Simulation summary

compound & symmetry & case & functional & remark & surface energy [J/m²] \\
\hline
Al2NP & P3m1 & (11-20) surface, 5.2 Å film & vdW-DF-C09 & doubtful: it includes the strain energy of another functional's geometry & 1.05 \\
FeNbZn2 & P4/mmm & (110) surface, 5.8 Å film & DFT (PBE) & doubtful: it includes the strain energy of another functional's geometry & 1.91 \\